DFT results

amorphous SiO$_2$ with 4.1 Si-CH$_3$ groups/nm², reaction MoCl5 → MoCl4(CH3)* + Cl* (in which the surface's Si-C bond parts, with what it took from the surface in brackets), A = 1.45 nm² per cell by r2SCAN+rVV10 (remark: this method missed its lab check on barriers; may include the release of crowding strain; one patch of a glass that a learned potential made; the slab may have a lower form) -> activation barrier (from the adsorbed state) 2.15 eV, transition-state energy (relative to the separated reactants) 1.63 eV